First-principles data

crystal	symmetry	case	theory	result
tetragonal BaPtZn₃	I4mm	-	WC	density of states within about 0.2 eV of the Fermi energy 0.488 states/eV per atom
tetragonal MoCu₂Ni	P4/mmm	-	BLYP	density of states within about 0.2 eV of the Fermi energy 1.498 states/eV per atom; mean carrier speed at the Fermi energy 2.460 10⁵ m/s
tetragonal ordered Mg₀.₅Zn₀.₅Pd	P4/mmm	-	OFR2	density of states within about 0.2 eV of the Fermi energy 0.231 states/eV per atom; mean carrier speed at the Fermi energy 10.28 10⁵ m/s
monoclinic Cu₃Sn₄	C2/m	+1.12% shear strain between [100] and [010]	r²SCAN+D3(BJ)-ATM	density of states within about 0.2 eV of the Fermi energy 0.336 states/eV per atom; strain-induced change in total energy 0.278 meV/atom; τ_shear 0.394 GPa
tetragonal NbAg₄	I4/m	-	DFT-LDA	density of states within about 0.2 eV of the Fermi energy 0.963 states/eV per atom
Bi2Te3-type In2Te3	R-3m	+1.2% uniaxial strain along [0001]	DFT-LDA	density of states within about 0.2 eV of the Fermi energy 0.368 states/eV per atom
tetragonal Fe₂Al	I4/mcm	-	HSE06 hybrid DFT	density of states within about 0.2 eV of the Fermi energy 0.256 states/eV per atom; near-E_F spin polarization -25.14 %; maximum atom-resolved spin moment 3.008 Bohr magnetons
tetragonal Ca₂CuO₂F₂	I4/mmm	-	r²SCAN+rVV10	density of states within about 0.2 eV of the Fermi energy 0.104 states/eV per atom
trigonal Sc₂O₂Te	P-3m1	-	DFT-LDA	density of states within about 0.2 eV of the Fermi energy 0.145 states/eV per atom
tetragonal LaPt₂Ge₂	I4/mmm	on the lattice of LaNi2Ge2	AM05	density of states within about 0.2 eV of the Fermi energy 0.650 states/eV per atom
tetragonal TaPdZn₂	P4/mmm	-	r²SCAN+SOC	density of states within about 0.2 eV of the Fermi energy 0.368 states/eV per atom; mean carrier speed at the Fermi energy 5.647 10⁵ m/s
trigonal TiSeTe	P-3m1	-	DFT-LDA	density of states within about 0.2 eV of the Fermi energy 0.492 states/eV per atom
tetragonal RuSn₂	I4/mcm	-1.6% biaxial strain in the (100) plane	optB88-vdW	density of states within about 0.2 eV of the Fermi energy 0.671 states/eV per atom
cubic NiCu₃	Pm-3m	-	WC	density of states within about 0.2 eV of the Fermi energy 0.590 states/eV per atom; mean carrier speed at the Fermi energy 4.438 10⁵ m/s
orthorhombic YRuCu	Imma	-	HSE06 hybrid DFT	density of states within about 0.2 eV of the Fermi energy 0.457 states/eV per atom
tetragonal MgYScCo₂	I-4m2	-	mBEEF	density of states within about 0.2 eV of the Fermi energy 0.552 states/eV per atom
rhombohedral VPbO₂	R-3m	-	HSE06 hybrid DFT	density of states within about 0.2 eV of the Fermi energy 0.094 states/eV per atom; near-E_F spin polarization 22.97 %; maximum atom-resolved spin moment 1.699 Bohr magnetons
monoclinic ordered AlP₀.₅Sb₀.₅	C2/m	on the lattice of Ga2PSb	DFT (PBEsol)	density of states within about 0.2 eV of the Fermi energy 0.372 states/eV per atom; mean carrier speed at the Fermi energy 8.879 10⁵ m/s
NiGa2S4	I-4	-	DFT (PBEsol)	density of states within about 0.2 eV of the Fermi energy 0.567 states/eV per atom; near-E_F spin polarization -80.31 %; maximum atom-resolved spin moment 1.106 Bohr magnetons
B8 aluminum arsenide	-	-	TASK	density of states within about 0.2 eV of the Fermi energy 0.080 states/eV per atom
orthorhombic MgZr₃Pt₂AgAl₂	Amm2	-	TM	density of states within about 0.2 eV of the Fermi energy 0.405 states/eV per atom
Hf2MoIn	P4/mmm	at 2 GPa	WC	density of states within about 0.2 eV of the Fermi energy 0.557 states/eV per atom; mean carrier speed at the Fermi energy 4.331 10⁵ m/s
orthorhombic Si₃C	Pmn2₁	-0.5% biaxial strain in the (100) plane	r2SCAN meta-GGA	density of states within about 0.2 eV of the Fermi energy 0.062 states/eV per atom; strain-induced change in total energy 0.818 meV/atom; mean biaxial stress (tension positive) -1.787 GPa
TaNbW2C2	P3m1	-	HSE06 hybrid DFT	density of states within about 0.2 eV of the Fermi energy 0.305 states/eV per atom